DFT results

According to DFT-PBEsol, the band of the bend of NH bonded to Mo and Si (the lower in wavenumber of 2 such; one mode per cell) at the reacting site after the step N-H* + MoO2Cl2 → N-MoO2Cl* + HCl on 2×1-reconstructed (100) face of silicon with each row consisting of identically oriented NH2–Si–Si–H dimers (simulation cell of 1.2 nm²) (remark: the product may have lower forms) has a harm. freq. of 816 1/cm.